BEEF-vdW run on ZrTiNb2Ge2 [Fmm2, #42] finished: calculated E_gap = 0.00 eV
rVV10 run on Ag2TeI6 [P-31m, #162], freestanding sheet, layer count 4 finished: calculated E_gap = 0.87 eV